[LDA on r2SCAN+rVV10 geometries] free-standing (001) slab of polar orthorhombic (Pca21) Hf0.5Zr0.5O2 with 6 cation layers, P along c, Hf/Zr alternating planes, 1×2, +P face capped with 2 OH⁻ and −P face with 2 H⁺, 2×Ga_Hf and 1×V_O per 53 Å² cell, dopants in the topmost cation layer at the OH⁻-capped +P face (remark: not checked against measurements): ΔE_sol per Ga, β-Ga2O3 → m-HfO2 = 0.177 eV per Ga